## Y₅Ge₂O₁₂ (C2/m), S_O defect (site 3 of 4), substituted fraction x = 1/24
HSE06 hybrid DFT results
substitutional energy: -0.18 eV